Simulation summary

formula  space group  case  functional  remark  distance from Co to C (the 4 nearest C) [Å]  stretching force constant between Co and C (the 4 nearest C) [eV/Å²]
3C-SiC  F-43m  Co on Si's site, charge +1  DFT-PBEsol  from a small supercell, whose images affect the defect strongly  1.87  8.8